{"formula": "orthorhombic TiNbZn", "sg": "Fmm2", "xc": "DFT-r2SCAN", "computed band gap [eV]": 0.00}
{"formula": "Cr(HSeO3)(SeO3)·2H2O", "sg": "Pc", "xc": "r2SCAN+U+rVV10", "computed band gap [eV]": 3.34}
{"formula": "LaFeN3", "sg": "C2/m", "xc": "DFT-HSE06", "computed band gap [eV]": 1.74}
{"formula": "cubic NbVMoRu", "sg": "F4̄3m", "xc": "DFT-r2SCAN", "computed band gap [eV]": 0.00}
{"formula": "orthorhombic Li₂MnPoO₆", "sg": "Pnn2", "xc": "DFT-HSE06", "computed band gap [eV]": 2.75}
{"formula": "KIrTeO6", "sg": "Imma", "xc": "DFT-HSE06", "computed band gap [eV]": 1.40}
{"formula": "triclinic C₁₀H₈BCl₂N₂", "sg": "P1̄", "xc": "DFT-HSE06", "computed band gap [eV]": 0.32}
{"formula": "Tl2InTaCl8", "sg": "P2/m", "xc": "DFT-HSE06", "computed band gap [eV]": 1.35}
{"formula": "TlAmBr3", "sg": "Cmcm", "xc": "r2SCAN+rVV10", "computed band gap [eV]": 0.47}
{"formula": "monoclinic C₁₃H₂₀O₄", "sg": "C2", "xc": "DFT-HSE06", "computed band gap [eV]": 6.60}
{"formula": "triclinic BaSrLaBiO₆", "sg": "P1̄", "xc": "DFT-HSE06", "computed band gap [eV]": 3.51}
{"formula": "Cs3SrAs2O6", "sg": "P-3m1", "xc": "DFT-HSE06", "computed band gap [eV]": 0.00}
{"formula": "monoclinic KLiTlBr₃", "sg": "P2₁/m", "xc": "DFT-HSE06", "computed band gap [eV]": 4.42}
{"formula": "orthorhombic Bi₃CoO₆", "sg": "Cmc2₁", "xc": "DFT-HSE06", "computed band gap [eV]": 2.50}
{"formula": "Dy2Te4O11", "sg": "C2/c", "xc": "DFT-HSE06", "remark": "4f levels left out", "computed band gap [eV]": 4.63}
{"formula": "cubic Rb₂Cd₂Be₃F₁₂", "sg": "P2₁3", "xc": "DFT-r2SCAN", "computed band gap [eV]": 6.13}